First-principles data

Hf2N2S (space group P-3m1) | r2SCAN meta-GGA | highest polar longitudinal frequency: 696 cm-1